Simulation summary

- CaO2 [C2/c]: r²SCAN Ca root mean square displacement (1D RMSD) at 298 K 0.077 angstrom, O root mean square displacement (1D RMSD) at 298 K 0.086 angstrom